Calculated properties

* Ta2Ni21B6 (Fm-3m): PBE maximum local spin moment 0.000 μ_B
* CsCl-type CaTl (Pm$\bar{3}$m, no. 221), +2.25% shear strain between [001] and [110]: PBE+D3(BJ) computed band-gap energy 0.00 eV